| Crystal | System | Theory | Remark | Segregation energy from the film's middle (negative if favorable) [eV per Sc] |
|---|---|---|---|---|
| a free-standing (101) film of 6 cation layers cut from tetragonal (P42/nmc) HfO2 | indexed on a 3.6 × 3.6 × 5.2 Å cell, bare, doped with 2 Sc for Hf and 1 O vacancy per 45 Å² cell, dopants in the outermost cation layer | PBEsol on r2SCAN+rVV10 geometries | the same calculation in r2SCAN+rVV10 missed its lab check; includes the doped film's leaving its phase; includes the doped film's leaving its phase with the dopants in the middle | -0.345 |